First-principles data

HfO2 (monoclinic, (010) orientation) between TiN(001) electrode layers, O atom (bonded to 1 Ti at 1.79 Å and 1 Hf at 1.99 Å with an angle of 148°; bonded to the added Ti; 4.2 Å into the monoclinic HfO2(010) from the electrode's outer plane) at Ti on Hf's site (3.3 Å into the monoclinic HfO2(010) from the electrode's outer plane) in a stack by PBEsol ΔSCF on r²SCAN geometries (remark: atoms' shifts narrowly missed their lab check; one small model of the interface; the stack has a lower, rebuilt form; includes a wider rearrangement of the stack; the shift's zero is unsure by a few tenths of an eV) -> O 1s binding energy shift referenced to the average in defect-free monoclinic HfO2(010) at 3–5.5 Å from the metal -0.37 eV, O 1s core-level shift in the initial-state approximation, referenced to the average over sites 3–5.5 Å from the metal in defect-free m-HfO2(010) 0.21 eV, final-state part of the O 1s CLS vs. the mean line in pristine m-HfO2(010) at 3–5.5 Å from the metal -0.58 eV